DFT results

Compound; Symmetry; Theory; Remark; Result
ZnPbPAs; R3m; PET-OMAD-S (machine-learned potential); without LO-TO splitting; highest optical phonon frequency at Γ 290 cm^-1
CsCdZn3As3; Pmm2; DFT-PBEsol; -; formation energy -0.24 eV/atom
Lu4S; R-3m; DFT (r2SCAN); -; atomic volume 26.2 Å3/atom
Ta3V2CN4; P-6m2; DFT-PBEsol; -; ρ(300 K) 32.0 micro-ohm cm